First-principles data

compound; space group; system; functional; magnetization M [Bohr magnetons per atom]
InMnGaF6(11-20) surface; P312; 8.1 Å thick; DFT-PBEsol; 0.6
Mn2Ga2Sn; -; (0001) slab, ~15 Å thick, indexed on the ordered crystal's axes, outermost Ga replaced by Al; DFT-r2SCAN; 1.1